Calculated properties

1. monoclinic AgO8S2Sc (C2/m): r2SCAN meta-GGA elastic constant C46 11.2 GPa